| Formula | System | Method | Remark | Result |
|---|---|---|---|---|
| 4H-silicon carbide | Cr interstitial defect (Cr_i), 4H structure, +1 charge state, spin moment 1 μB, carrier scattering excluded, n_def = 1×10²⁰ cm⁻³ | PBEsol (partly with r²SCAN force constants) + T-matrix and Boltzmann transport | the same calculation in r2SCAN missed its lab check on dopants that give free carriers; the defect's scattering is probably a little low; leaves out scattering by the defect's spin or reorientation | mean phonon-defect scattering rate (2 THz) 0.33 ns⁻¹; mean phonon-defect scattering rate (3 THz) 1.8 ns⁻¹; mean phonon-defect scattering rate (4 THz) 6.3 ns⁻¹; mean phonon-defect scattering rate (6 THz) 40 ns⁻¹; mean phonon-defect scattering rate (8 THz) 130 ns⁻¹; mean phonon-defect scattering rate (12 THz) 130 ns⁻¹ |
| clean Cu(111) | C atom (bonded to H, 2 C and Ir; one of 5 alike) of intact adsorbed (1,3-cyclohexadiene)(methylcyclopentadienyl)iridium, adsorbed at a surface density of 0.67 × 10¹⁴ per cm² | r²SCAN ΔSCF on r²SCAN+rVV10 geometries | its lab check passed, but had no case like this; partly dissociated, with a bond stretched by over 18% | core-level C 1s binding energy (from the Fermi level, calibrated to one measured line) 284.11 eV |
| amorphous indium gallium zinc oxide with an atomic ratio of In:Ga:Zn = 3:2:1 | O atom (of a hydroxyl; neighbours Ga at 1.82 Å (which has 4 O), In at 2.20 Å (4 O); H at 0.979 Å; 0.98 Å from the defect) at interstitial H (charge -1; as a hydroxyl; nearest metals Ga at 2.4 Å, In at 2.8 Å, In at 3.0 Å, In at 3.2 Å and Ga at 3.2 Å) | r2SCAN meta-GGA | not checked against measurements; a learned potential made the glass; it may ionize in a larger cell; metals trap two of the electrons, and in HSE06 such forms are almost never as stable as charge +1; includes a lasting rearrangement of the glass; without the cell's charged background, about 0.2 eV higher per unit of positive charge; with the core hole its sign may differ | initial-state O 1s binding-energy shift (relative to its element's mean in the defect-free film) 0.31 eV; initial-state O 1s binding-energy shift (relative to the same atom without the defect) -0.15 eV |
| N2H4(ads) on Ru(0001) (1.9 CH3C5H4/nm² preadsorbed) | supercell area of 1.59 nm² | rev-vdW-DF2 | - | shortest bond from adsorbate N to surface Ru 2.19 Å; longest N-H bond length within the adsorbate 1.04 Å; N-N bond length within the adsorbate 1.47 Å |
| acac dissociation from adsorbed Al(acac)(CH3)2 to Al(CH3)2* + acac* on Mo(321) | acac: acetylacetonate | rev-vdW-DF2 | - | Al-O distance in the transition state (breaking bond) 2.44 Å; magnitude of the transition state's imaginary frequency (rigid slab) 74 cm-1; zero-point correction to the forward barrier -0.01 eV |
| sapphire (alumina) | defect pair of a substitutional N impurity at the O site and a vacancy on the O sublattice (N_O–V_O), total spin moment of 1 μB in the 0 charge state and 0 μB in the -1 charge state | HISS | from an extrapolated curve; such barriers missed their lab check, and real ones can be far lower | classical capture barrier from the configuration-coordinate curves (hole capture at charge -1) 2.33 eV |
| interstitial oxygen near the interface between amorphous Al2O3 and the underlying amorphous SiO2 | depth of 5.5 Å in amorphous Al2O3 from interface 2, 1 O neighbor(s) in charge state +2, 2 Al neighbor(s) in charge state -2 | HSE06 hybrid DFT | one site in one model; the glass itself may hold the carrier; includes a wider rearrangement of the stack; not converged with the cell's size; an unsure charge correction; this method missed its lab check; includes rebonding | vertical level above valence band of amorphous Al2O3 (charge +2 to +1) 2.31 eV; relaxation energy after the vertical transition (charge +2 to +1) 2.01 eV; mass-weighted displacement ΔQ between the charge states (+2/+1) 3.4 amu^½ Å |
| Ga-Zn-O in the amorphous phase (Ga:Zn at. ratio 5:1) | O atom (bonded to 1 Ga and 2 Zn at 1.81 to 2.13 Å), defect-free, melt-quenched sample 5 | r2SCAN meta-GGA | such values missed their lab check; a learned potential made the glass | quadrupole coupling C_Q of ¹⁷O 4.86 MHz; field-gradient asymmetry η 0.73 |